Within TASK, interstitial hydrogen close to the interface of nitridated SiO₂ on the polar faces of 4H-SiC (1.0 Å into the amorphous SiO2 from interface 2, the C face, (000-1), of 4H-SiC against nitrided SiO2, bonded to 1 O at charge +1, bonded to 1 O at charge -1) (remark: one site in one model; shallow levels aren't counted; the H stays a proton, with its electrons on the stack's own atoms) is found to have an equilibrium charge state for EF = E_VBM of 4H-SiC of 1 e and a defect charge state with the Fermi level at the conduction band edge of 4H-SiC of -1 e.